1. cubic LaFeO3 [Pm-3m]: LAK (remark: doubtful: it includes the strain energy of another functional's geometry) energy difference ΔE with respect to the P4/mbm phase 53.39 meV per atom